r2SCAN run on bismuth copper sulfide Bi₅CuS₈ in C2 finished: elastic constant C44 = 14.2 GPa, elastic constant C55 = 25.1 GPa, elastic constant C66 = 36.4 GPa, elastic constant C15 = -7.5 GPa, elastic constant C25 = -3.5 GPa, elastic constant C35 = -4.6 GPa
r2SCAN run on GaPOS₃ in P1 finished: elastic constant C44 = 31.0 GPa, elastic constant C55 = 35.4 GPa, elastic constant C66 = 16.8 GPa, elastic constant C14 = -2.9 GPa, elastic constant C15 = -10.3 GPa, elastic constant C16 = 0.4 GPa